Calculated properties

Within r2SCAN on HSE06 geometries, C on O's site next to C on O's site in monoclinic HfO2 (P21/c) (charge +1, spin 1/2, on the O site with 3 Hf at a mean 2.08 Å and the O site with 3 Hf at a mean 2.08 Å, about C1 symmetry, nucleus: O with 4 Hf at 2.13 to 2.30 Å, 2.73 Å from the atom with the most spin) (remark: in a test radical the isotropic part was over 25% off the all-electron value) is found to have an isotropic part of the ¹⁷O hyperfine tensor of -7.40 MHz and a ¹⁷O dipolar hyperfine coupling T (A∥ = a_iso + 2T) of -2.27 MHz.
Silicon-site niobium in low quartz (O2Si) (charge -1, spin 1, about C2 symmetry, nucleus: O with 1 Si at 1.58 Å and 1 Nb at 1.97 Å, 1.97 Å from the atom with the most spin, mean of 2 alike) was studied in DD-PBE0 on HSE06 geometries, where its isotropic part of the ¹⁷O hyperfine tensor equals 3.18 MHz, its ¹⁷O dipolar hyperfine coupling T (A∥ = a_iso + 2T) equals -1.82 MHz, its C_Q(¹⁷O) equals -2.77 MHz and its net unpaired spin inside the atomic Voronoi polyhedron equals 0.078 electrons.
Within PBEsol on HSE06 geometries, a vacancy of O next to a vacancy of Zr in monoclinic ZrO2 (P21/c) (charge -3, spin 1/2, on the O site with 3 Zr at a mean 2.09 Å, about C1 symmetry, nucleus: O with 4 Zr at 2.13 to 2.31 Å, 5.55 Å from the atom with the most spin) is found to have an isotropic part of the ¹⁷O hyperfine tensor of -5.36 MHz, a ¹⁷O dipolar hyperfine coupling T (A∥ = a_iso + 2T) of -0.99 MHz, a C_Q(¹⁷O) of -0.86 MHz and a net unpaired spin inside the atomic Voronoi polyhedron of 0.009 electrons.
Within PBEsol on HSE06 geometries, a pair made of an oxygen self-interstitial and an oxygen self-interstitial in alpha-Al2O3 (No. 167) (charge +2, spin 1, about C1 symmetry, nucleus: O with 1 O at 1.38 Å and 2 Al at 1.83 to 1.87 Å, 3.19 Å from the atom with the most spin) is found to have an isotropic part of the ¹⁷O hyperfine tensor of -2.49 MHz, a ¹⁷O dipolar hyperfine coupling T (A∥ = a_iso + 2T) of -8.89 MHz, a C_Q(¹⁷O) of -17.1 MHz and a net unpaired spin inside the atomic Voronoi polyhedron of 0.089 electrons.
Hydrogen at an interstitial site in ordered Hf0.5Zr0.5O2 (No. 7) (polar orthorhombic phase, Hf and Zr in alternate (001) planes, charge 0, spin 1/2, about C1 symmetry, nucleus: O with 1 H at 1.01 Å, 2 Hf at 2.14 to 2.31 Å and 1 Zr at 2.27 Å, 3.39 Å from the atom with the most spin) was studied in DD-PBE0 on HSE06 geometries (remark: this charge is never the stable one), where its isotropic part of the ¹⁷O hyperfine tensor equals -83.6 MHz, its ¹⁷O dipolar hyperfine coupling T (A∥ = a_iso + 2T) equals -10.8 MHz, its C_Q(¹⁷O) equals -5.82 MHz and its net unpaired spin inside the atomic Voronoi polyhedron equals 0.067 electrons.
Within PBEsol on HSE06 geometries, a vacancy of Ti in rutile TiO2 (P42/mnm) (charge -3, spin 1/2, about C1 symmetry, nucleus: O with 3 Ti at 1.94 to 2.00 Å, 2.45 Å from the atom with the most spin) (remark: this charge is never the stable one) is found to have an isotropic part of the ¹⁷O hyperfine tensor of -16.1 MHz, a ¹⁷O dipolar hyperfine coupling T (A∥ = a_iso + 2T) of -25.0 MHz, a C_Q(¹⁷O) of 1.58 MHz and a net unpaired spin inside the atomic Voronoi polyhedron of 0.159 electrons.
Gallium-site tungsten in monoclinic Ga2O3 (charge +2, spin 1/2, on the Ga site with 6 O at a mean 2.00 Å, about Cs symmetry, nucleus: O with 2 Ga at 1.89 to 2.04 Å and 1 W at 1.93 Å, 1.93 Å from the atom with the most spin, mean of 2 alike) was studied in r2SCAN on HSE06 geometries (remark: in a test radical the isotropic part was over 25% off the all-electron value), where its isotropic part of the ¹⁷O hyperfine tensor equals -2.43 MHz and its ¹⁷O dipolar hyperfine coupling T (A∥ = a_iso + 2T) equals -6.74 MHz.
Within DD-PBE0 on HSE06 geometries, an indium–oxygen divacancy in cubic In2O3 (charge 0, spin 1/2, on the In site with 6 O at a mean 2.19 Å, about C1 symmetry, nucleus: O with 3 In at 2.11 to 2.13 Å, 2.99 Å from the atom with the most spin) (remark: this charge is never the stable one) is found to have an isotropic part of the ¹⁷O hyperfine tensor of -4.97 MHz, a ¹⁷O dipolar hyperfine coupling T (A∥ = a_iso + 2T) of -4.90 MHz, a C_Q(¹⁷O) of 3.41 MHz and a net unpaired spin inside the atomic Voronoi polyhedron of 0.025 electrons.
Within DD-PBE0 on HSE06 geometries, an oxygen-site vacancy in wurtzite OZn (charge +1, spin 1/2, about C3v symmetry, nucleus: O with 4 Zn at 1.97 Å, 4.9 Å from the atom with the most spin, mean of 6 alike) (remark: this charge is never the stable one) is found to have an isotropic part of the ¹⁷O hyperfine tensor of -1.33 MHz, a ¹⁷O dipolar hyperfine coupling T (A∥ = a_iso + 2T) of -0.23 MHz, a C_Q(¹⁷O) of 0.03 MHz and a net unpaired spin inside the atomic Voronoi polyhedron of 0.002 electrons.
Within r2SCAN on HSE06 geometries, silicon-site germanium in sinoite (N2OSi2) (charge -1, spin 1/2, about C1 symmetry, nucleus: O with 1 Si at 1.61 Å and 1 Ge at 1.89 Å, 1.89 Å from the atom with the most spin) (remark: this charge is never the stable one; in a test radical the isotropic part was over 25% off the all-electron value) is found to have an isotropic part of the ¹⁷O hyperfine tensor of -161 MHz and a ¹⁷O dipolar hyperfine coupling T (A∥ = a_iso + 2T) of -29.5 MHz.
Within hybrid DFT (HSE06), W on In's site next to a vacancy of Ga in InGaZnO4 (P2/m) (Ga and Zn ordered in rows, charge +2, spin 1, on the In site with 6 O at a mean 2.19 Å, about C1 symmetry, nucleus: O with 2 Zn at 1.96 to 1.97 Å and 1 Ga at 2.16 Å, with the most spin) is found to have an isotropic part of the ¹⁷O hyperfine tensor of -24.6 MHz, a ¹⁷O dipolar hyperfine coupling T (A∥ = a_iso + 2T) of -64.6 MHz, a C_Q(¹⁷O) of -14.6 MHz, an EFG asymmetry parameter η of 0.10, a net unpaired spin inside the atomic Voronoi polyhedron of 0.888 electrons and an integrated s spin density inside the atomic PAW sphere of 0.013 electrons.